First-principles data

Formula & Case & Functional & Theoretical energy gap [eV] \\
\hline
Al2CoHf & film with its surfaces parallel to the (001) planes, thickness ≈ 13 Å, indices referred to the ordered cell & HISS & 0.0 \\